We ran DFT-r2SCAN on neutral Ba_i in Ba5Ag3 in Fmmm (32-atom cell, Ba-rich) and found that its formation energy is 1.50 eV. When the (10-10) surface of La6In2Al in P-62m (7.3 Å film) is calculated with DFT (LDA) (remark: doubtful: it includes the strain energy of another functional's geometry), the surface energy is 0.97 J/m2. When Pd substituting for Ir in Ti2Ir2Au in P4/mbm (1 in 12) is calculated with DFT (LDA) (remark: doubtful: it includes the strain energy of another functional's geometry), the ΔE_sub is 0.21 eV. When a two-dimensional crystal of Al2Se5 in C2/m (2 layers) is calculated with rVV10, the electron affinity is 4.17 eV. When CoPt in P-3m1 is calculated with DFT-PBEsol, the formation energy from the elements is -0.01 eV atom⁻¹. When CoPt (P4/mmm) is measured, the formation enthalpy is -26.8 kJ/mol (ordered). When the (1 0 0) surface of CuIn2AsTe2 in I-4m2 (8.7 Å film) is calculated with HSE12, the calculated VBM–CBM gap is 1.11 eV. When Zn10S2TeSe7 in C2 (middle pair) is calculated with DFT-r2SCAN (remark: doubtful: the cell, or its vacuum, may be too small for this result), the E(pair) − E(isolated defects) is -0.022 eV. When the (0 0 1) surface of Fe2Pt2Ni3 in I4/mmm (12.4 Å film) is calculated with DFT-PBEsol, the calculated VBM–CBM gap is 0.00 eV. When VOF in P4_12_12 is calculated with PET-OMat-S (machine-learned potential), the average volume per atom is 11.6 Å³ per atom. When the (10-10) surface of Mg3RhPt2In3 in P-62m (20.0 Å film) is calculated with DFT-HSE06 (remark: doubtful: it includes the strain energy of another functional's geometry), the surface energy is 1.14 J/m2. We ran DFT-r2SCAN on the (1 1 0) surface of CdS in P4_2/mnm (17.5 Å film) and found that its mean nearest-neighbour distance is 2.463 angstrom, its film thickness measured between the outermost atomic centers is 16.72 angstrom and its shortest interatomic distance is 2.347 angstrom. When the (1 0 0) surface of CuIn2AsS2 in I-4m2 (4.1 Å film) is calculated with rev-vdW-DF2 (remark: doubtful: it includes the strain energy of another functional's geometry), the surface energy is 0.47 J/m2.